Computed values

Within PBEsol, Sc2PdAg (No. 225) is found to have a lowest optical phonon at the zone centre (negative if imaginary) of 65.92 cm⁻¹.